{"compound": "clean Si(001)-(2×1) surface", "system": "band of the symmetric Si-H stretch of SiH2 bonded to C and Si (one mode per cell) at the reacting site after the step Si2H6(g) → Si2H5* + H* (at the two atoms of one dimer (bare Si and bare C)), 2.4 nm² surface cell", "method": "r2SCAN+rVV10", "remark": "not checked against measurements; this method's intensities are noisy on Si and Ge, and weak ones by twofold or more; the product may have lower forms", "infrared intensity (per cell, field normal to the surface) [km/mol]": 17}
{"compound": "low-cristobalite SiO2(101) (NH2 coverage: 4.9 nm⁻²)", "system": "band of the scissor of NH2 bonded to Si (the lower in wavenumber of 2 such; 4 modes per cell), 1.6 nm² surface cell", "method": "r2SCAN+rVV10", "remark": "not checked against measurements; one of several forms of this termination", "infrared intensity (per cell, field normal to the surface) [km/mol]": 100}
{"compound": "hydroxylated m-HfO2(-111) with 2.3 terminal and 2.3 bridging OH groups per nm²", "system": "band of the Hf-O stretch of OH bonded to Hf (one mode per cell) at the reacting site before the step O-H* + WF6 → O-WF5* + HF, 1.3 nm² surface cell", "method": "DFT (PBEsol)", "remark": "not checked against measurements; less sure, as it couples to atoms that were held", "infrared intensity (per cell, field normal to the surface) [km/mol]": 22}
{"compound": "bare AlN(10-10)", "system": "band of the antisymmetric Al-N stretch of N bonded to three Al and Si (mixed with the skeletal bend at Al bonded to four N; one mode per cell) at the reacting site after the step SiMe3(NMe2) → SiMe3* + NMe2*, 0.9 nm² surface cell", "method": "rev-vdW-DF2", "remark": "not checked against measurements; the product may have lower forms", "infrared intensity (per cell, field normal to the surface) [km/mol]": 0.1}
{"compound": "(0001)-oriented α-Al2O3 with a hydroxylated surface (15.3 bridging OH sites/nm²)", "system": "band of the bend of OH bonded to two Al and Hf (the higher in wavenumber of 2 such; 2 modes per cell) at the reacting site after the step O-H* + HfCl4 → O-HfCl3* + HCl, 1.4 nm² surface cell", "method": "rev-vdW-DF2", "remark": "not checked against measurements; the product may have lower forms", "infrared intensity (per cell, field normal to the surface) [km/mol]": 95}
{"compound": "β-Si3N4(0001) covered with NH2 (6.0 nm⁻²) and NH (6.0 nm⁻²)", "system": "band of the symmetric C-H stretch of CH3 bonded to O (one mode per cell) at the reacting site after the step N-H* + Hf(MeCp)2Me(OMe) → N-Hf(MeCp)2(OMe)* + CH4, 1.5 nm² surface cell", "method": "DFT (PBEsol)", "remark": "not checked against measurements; the product may have lower forms; rough, from few k-points", "infrared intensity (per cell, summed over both in-plane directions) [km/mol]": 120}
{"compound": "hydrogen-terminated germanium (100)-(2×1) with one hydrogen atom at each end of every dimer", "system": "band of the Hf-N stretch of N bonded to two C and Hf (mixed with the rock of CH3 bonded to N; the lower in wavenumber of 2 such; one mode per cell) at the reacting site after the step Ge-H* + Hf(NEtMe)4 → Ge-Hf(NEtMe)3* + HNEtMe, 1.3 nm² surface cell", "method": "DFT (PBEsol)", "remark": "not checked against measurements; the product may have lower forms", "infrared intensity (per cell, field normal to the surface) [km/mol]": 0.0}